Computed values

We ran r2SCAN meta-GGA on Eu₂H₂ICl (space group P4mm, no. 99) and found that its volume per atom is 22 A^3/atom.